Simulation summary

We ran N12 on CdHg₂SSe₂ (space group Cmc2₁) and found that its incompressibility is 49 GPa.

We ran MACE-MPA-0 (machine-learned potential) on Ca₂CoNiO₂ (space group I-42m) and found that its incompressibility is 79 GPa.

When silicon(IV) oxide (space group C2/m) is calculated with DFT-r2SCAN, the incompressibility is 257 GPa. In experiments on SiO2 (phase not stated), the bulk modulus is 37.8 GPa (298 K, crystalline, molar volume 22.69 cm3).

When NiSn₆Bi (space group C2/m) is calculated with SevenNet-l3i5 (machine-learned potential), the incompressibility is 37 GPa.

When CsRbSr2Sb2 (space group P4mm) is calculated with DFT-r2SCAN, the incompressibility is 16 GPa.

We ran PET-OMat-S (machine-learned potential) on VMoSiGe₃ (space group Cm) and found that its incompressibility is 151 GPa.

We ran DFT-PBEsol on ordered SrTe₁.₅Se₁.₅ (space group Cm) and found that its incompressibility is 39 GPa.

We ran DFT-r2SCAN on MnFe2Ge (space group F-43m) (remark: doubtful) and found that its incompressibility is 134 GPa.

When NaRhSe₂ (space group R-3m) is calculated with DFT-PBEsol, the incompressibility is 58 GPa.

We ran DFT-PBEsol on KZrO₃ (space group C2/m) and found that its incompressibility is 105 GPa.

We ran PET-OMat-S+D3(BJ) (machine-learned potential) on AgIn2AsTe2 (space group I-4m2) and found that its incompressibility is 46 GPa.

When ordered In₂.₅Ga₀.₅N₂Sb (space group Cm) is calculated with PET-OMat-S (machine-learned potential), the incompressibility is 77 GPa.

We ran DFT-PBEsol on CaMgLa₄Zn₆ (space group I4/mmm) and found that its incompressibility is 46 GPa.

We ran DFT-PBEsol on MoRh₂Zn (space group P4/mmm) and found that its incompressibility is 238 GPa.

When Cs₂PtHgBr₆ (space group I4/mmm) is calculated with PET-OMat-S (machine-learned potential), the incompressibility is 11 GPa.

We ran DFT-r2SCAN on AgHg3SbO6 (space group R-3c) and found that its incompressibility is 56 GPa.